{"formula": "Si(110) surface with its remaining dangling bonds terminated by H", "case": "reaction Cl* + H* → HCl(g) (recombinative desorption) at two top atoms that surface each other across a trough (Si-Cl and Ge-H), surface cell area 1.25 nm²", "xc": "transition-state theory on RPBE//r2SCAN+rVV10", "remark": "r2SCAN+rVV10 missed its lab check on barriers; the products lie above the transition state", "log10 of the rate constant of crossing the barrier in s⁻¹ (400 °C)": -3.5, "log10 of the rate constant of crossing the barrier in s⁻¹ (600 °C)": 0.5, "log10 of the rate constant of crossing the barrier in s⁻¹ (800 °C)": 3.1, "log10 of the rate constant of crossing the barrier in s⁻¹ (1000 °C)": 4.8}
{"formula": "hydroxylated α-cristobalite SiO2(101) with 4.9 single silanols per nm²", "case": "reaction O-H* + VOCl3 → O-VOCl2* + HCl (first ligand exchange), surface cell area 1.63 nm²", "xc": "transition-state theory on HSE06-D3(BJ)//r2SCAN+rVV10", "remark": "r2SCAN+rVV10 missed its lab check on barriers", "log10 of the rate constant of crossing the barrier in s⁻¹ (from the adsorbed state, 300 °C)": 8.0, "log10 of the rate constant of crossing the barrier in s⁻¹ (from the adsorbed state, 400 °C)": 8.6}
{"formula": "otherwise Cl-covered Si(001)-2×1 with rebonded SB steps", "case": "reaction H* + H* → H2(g) (recombinative desorption) at two neighbouring rebonded atoms at a step's foot (Si-H and Si-H), 4.73 nm² cell", "xc": "transition-state theory on r2SCAN+rVV10", "remark": "this method missed its lab check on barriers", "log10 of the rate constant of crossing the barrier in s⁻¹ (400 °C)": -3.2, "log10 of the rate constant of crossing the barrier in s⁻¹ (600 °C)": 0.8, "log10 of the rate constant of crossing the barrier in s⁻¹ (800 °C)": 3.4, "log10 of the rate constant of crossing the barrier in s⁻¹ (1000 °C)": 5.1}